{"compound": "gas-phase protolysis Mo((CH3)3CN)2(N(CH3)2)2 + H2O2 → Mo((CH3)3CN)2(N(CH3)2)(OOH) + HN(CH3)2", "method": "ωB97X-D3(BJ)", "first reactant's reacting Mo–N bond length [Å]": 1.96, "BO_Mayer(Mo–N) of the reacting bond in reactant 1": 0.81, "atomic charge of Mo in the first reactant from Hirshfeld population analysis [e]": 0.76, "length of the hydrogen–oxygen bond that reacts in the second reactant [Å]": 0.97, "second-reactant Mayer bond order for the H–O bond that undergoes reaction": 0.98}